Simulation summary

Ni3Sn2 (Pnma)
functional: DFT-r2SCAN
enthalpy of formation: -0.21 eV per atom
observed: Ni3Sn2 (phase not stated): formation enthalpy -157 kJ/mol (298 K)

YCu₃Al₂ (P6/mmm)
functional: DFT-r2SCAN
enthalpy of formation: -0.38 eV per atom